Calculated properties

Task: estimate the HISS result for a Ta dopant on a Hf site in ordered Hf₀.₅Zr₀.₅O₂ (Pc) (net magnetization 0 μB (q = +1), 1 μB (q = 0)) (remark: such values missed their lab check).
Answer: ΔE_rel at q = +1, initial geometry q = 0 1.03 eV, electron–phonon coupling strength (Huang–Rhys factor) in charge state +1, from the geometry of charge state 0 18, effective vibrational energy ħΩ of the charge +1 state along the +1/0 configuration coordinate 52 meV, ΔE_rel at q = 0, initial geometry q = +1 0.99 eV, electron–phonon coupling strength (Huang–Rhys factor) in charge state 0, from the geometry of charge state +1 17 and effective vibrational energy ħΩ of the charge 0 state along the +1/0 configuration coordinate 50 meV

Q: What does optB88-vdW//rev-vdW-DF2 give for SiH₃CH₃* dissociation to SiH₂CH₃* + H* over Cl-precovered (10.3 nm⁻²), Si-terminated C54-TiSi₂(111) (supercell area of 1.36 nm²) (remark: the same calculation in rev-vdW-DF2 missed its lab check on clean surfaces' barriers; the layer has a lower arrangement that the search missed; the barrier may be too high, as the path starts above the reactants' lowest state; the surface itself rearranges; counts from the reactant's rearranged layer; the top may be too high, as its layer is in a higher form than the reactant's; may include a further rebuilding of the surface; it binds differently on the clean surface; the clean surface's value is doubtful)?
A: The change in apparent activation energy relative to the clean surface, both measured from the gas phase is 1.65 eV.

Task: estimate the r2SCAN result for Ru at the coincidence interface of Ir(111) with N-terminated wurtzite AlN(000-1) (one solute atom per 0.77 nm², matched at 4:3 surface cells, rotated by 30°, AlN strained by 1% and 1%) (remark: not checked against measurements; an idealized interface, with no sites tried inside the AlN).
Answer: segregation energy at the most stable site, relative to a substitutional site in bulk Ir (negative = favorable segregation) 0.05 eV

Task: estimate the PBEsol on rescaled r2SCAN geometries result for an unsupported (110) film with a thickness of 1.48 nm, made of cubic Os-Al compound OsAl (Pm-3m) (7-layer slab).
Answer: N(EF) 0.828 states/(eV atom)

Q: What does RPBE on rev-vdW-DF2 geometries give for single Cs atom on free-standing ML 1H-NbS₂ with one empty S column (remark: the same calculation in r2SCAN+rVV10 missed its lab check; a lower state that displaces an atom of the sheet isn't counted)?
A: The E_ads at the most favorable site, referenced to the isolated atom, positive for binding is 3.09 eV and the relative energy of the deepest site (zero: adatom on pristine sheet) is 0.21 eV.

Task: estimate the rev-vdW-DF2 result for a bilayer of SnSSe (S-Sn-Se from the bottom) on ZrS2 in AbC BaC stacking (sites lettered from the bottom, anions in capitals, strained to a common lattice) (remark: not checked against measurements; sensitive to the choice of valence shells).
Answer: energy measured from that of the AbC AcB stacking sequence 10.79 meV per unit cell and van der Waals gap (distance between facing atomic planes) 2.994 Å

Q: What does r2SCAN give for an In atom (bonded to 6 O; 3.87 Å from the defect) at an O vacancy with one H 2.3 Å away (charge -1; as H on metal; the missing O was bonded to 2 In and 1 Ga; the metals nearest to the vacant site are Ga at 1.4 Å, In at 1.8 Å, In at 2.2 Å, Ga at 3.3 Å and Zn at 3.5 Å) in amorphous InGaZnO₄ quenched at 3 K/ps (remark: such values missed their lab check, which had only other elements; a learned potential made the glass; metals trap two of the electrons, and in HSE06 such forms are almost never as stable as charge +1)?
A: The ¹¹⁵In C_Q is 123 MHz and the quadrupolar asymmetry parameter ηQ is 0.70.

Task: estimate the r2SCAN on HSE06 geometries result for a pair made of an Ag dopant on a Zn site and a Zn vacancy in zinc(II) oxide (charge -2, spin 1/2, about Cs symmetry, nucleus: O with 2 Zn at 1.89 Å and 1 Ag at 1.97 Å, 1.97 Å from the atom with the most spin).
Answer: site spin magnetisation (Voronoi-cell integration) 0.246 electrons